First-principles data

Q: What does r²SCAN give for an O atom (bonded to 1 In, 1 Ga and 1 Zn; to 2 In, 1 Ga and 1 Zn without the defect; 1.55 Å from the defect) at interstitial H (charge -1; as a hydroxyl; nearest metals Zn at 2.6 Å, In at 2.7 Å, In at 2.7 Å, In at 2.7 Å and In at 2.9 Å) in melt-quenched amorphous InGaZnO₄ (quench rate 270 K/ps) (remark: such values missed their lab check; a learned potential made the glass; it may ionize in a larger cell; metals trap two of the electrons, and in HSE06 such forms are almost never as stable as charge +1)?
A: The ¹⁷O quadrupole coupling constant (C_Q) is 2.92 MHz and the EFG asymmetry parameter η is 0.25.

Task: estimate the transition-state theory on optB88-vdW//r2SCAN+rVV10 (no better than guessing on published processes) result for the initial uptake of Hf(NO3)4 after the inhibitor acetylacetone (enol) (100 Pa; a full layer wherever it stays) on bare W(110) versus amorphous Si3N4 with 4.3 NH2 and 4.3 NH per nm² (precursor at 10 Pa) (remark: r2SCAN+rVV10 missed its lab check on sticking probabilities; first steps on ideal surfaces, not a film's selectivity; one patch of a glass that a learned potential made; the limits are for a further step that takes 1 s or no time; the slab has a lower form; this approach missed its lab check on selectivity; uptake on Si3N4 may be too high; uptake on W(110) may be too high).
Answer: lower bound on log10(r_uptake on W(110) / r_uptake on Si₃N₄) at 150 °C 0.0, lower bound on log10(r_uptake on W(110) / r_uptake on Si₃N₄) at 250 °C 33.5, lower bound on log10(r_uptake on W(110) / r_uptake on Si₃N₄) at 350 °C 29.3, upper bound on log10 of the uptake-rate ratio, W(110) to Si₃N₄, at 150 °C 50.7, upper bound on log10 of the uptake-rate ratio, W(110) to Si₃N₄, at 250 °C 42.5 and upper bound on log10 of the uptake-rate ratio, W(110) to Si₃N₄, at 350 °C 36.8

Task: estimate the TASK on r2SCAN geometries result for the coherent twin interface on the (111) plane in BAs (space group #216) (rotation twin, in-plane biaxial strain of −2%, repeat distance 36 Å along the normal) (remark: not checked against measurements; a shift away from the gap comes only from the repetition).
Answer: theoretical bandgap narrowing -0.045 eV, ΔE_VBM (E_VBM minus that of the perfect crystal) 0.021 eV and CBM shift relative to the perfect crystal 0.066 eV

Task: estimate the r2SCAN+rVV10 result for the α-PbO₂ phase of TiO₂ with 1 Lu substituting for Ti and 1 F for O per 8-formula-unit cell (energetically preferred among sampled configurations, mechanically free, P1 structure) (remark: not checked against measurements; the α-PbO2-type cell's phonons weren't tested).
Answer: average bond length at the Ti sites 1.935 Å, effective coordination number of Ti 5.4, average bond length at the Lu sites 2.138 Å and effective coordination number of Lu 5.9

Q: What does r2SCAN+rVV10 give for RuO4 adsorbed on (0001) face of beta-Si₃N₄ carrying 6.0 silicon-hydrogen bonds and 6.0 NH groups per square nanometre (simulation cell cross-section 1.50 nm²) (remark: not checked against measurements; an electron probably moves on adsorption)?
A: The molecular adsorption energy, E(surface + molecule) − E(surface) − E(molecule) is -0.55 eV.

Q: What does r²SCAN give for the 180° domain wall on (10-10) in R3c LiNbO3 (the X wall, at +1% biaxial strain across the polar axis) (remark: not checked against measurements)?
A: The DW energy is 193.3 mJ/m², the Peierls barrier of the domain wall per unit area is 19.8 mJ/m² and the polarisation change across the domain wall is 163.3 μC/cm2.

Task: estimate the optB88-vdW//rev-vdW-DF2 result for SiCH3 adsorbed on Co/Si-terminated CoSi(100) (remark: the same calculation in rev-vdW-DF2 missed its lab check).
Answer: formation energy taking CH₄(g), SiH₄(g) and H₂(g) as reference states -0.18 eV

Task: estimate the rev-vdW-DF2 result for SiOH adspecies on the Si termination of Mo₅Si₃(110).
Answer: net Bader charge of the adsorbate 0.03 e, work function change upon adsorption at one adsorbate per 1.01 nm² -0.34 eV and upper end of the adsorbate's harmonic vibrational spectrum 3692 cm^-1

Task: estimate the DD-r2SCAN result for Oᵢ in low quartz (SiO₂) (total magnetic moment 0 μB for q = 0 and 1 μB for q = -1).
Answer: (0/1-) level relative to the valence band maximum 5.82 eV and (0/1-) level's depth below the conduction band minimum 4.76 eV

Task: estimate the detailed balance with unit sticking on r2SCAN+rVV10//rev-vdW-DF2 result for CH₃C(CH₃)NH on the (110) surface of molybdenum (remark: the same calculation in rev-vdW-DF2 missed its lab check on binding energies).
Answer: lg(k_des/s⁻¹) at T = 200 °C -5.9, lg(k_des/s⁻¹) at T = 300 °C -1.7 and lg(k_des/s⁻¹) at T = 400 °C 1.2

Q: What does r²SCAN give for a Ga atom (bonded to 4 O at 1.81 to 1.93 Å) in non-crystalline Ga-Zn oxide of metal composition Ga:Zn = 1:2 (defect-free, melt-quenched sample 1) (remark: such values missed their lab check; a learned potential made the glass)?
A: The ⁷¹Ga C_Q is 21.7 MHz and the EFG asymmetry parameter η is 0.26.

Q: What does HSE06 on r2SCAN+rVV10 geometries give for tetragonal (P42/nmc) ZrO2 with Mg on 3.12% of the cation sites and compensating vacancies on 1.56% of the O sites (clamped to the polar phase's (001) plane at 0% biaxial strain, in its own lowest orientation, one quasi-random Zr31MgO63 cell) (remark: not checked against measurements)?
A: The theoretical electronic band gap (counting any defect levels) is 5.60 eV.